DFT results

DFT (r2SCAN) gives hexagonal KTlAlF$_{5}$ (space group P$\bar{6}$m2) a theoretical density of 4.44 g/cm3 and an E$_{coh}$ per atom of 4.53 eV per atom.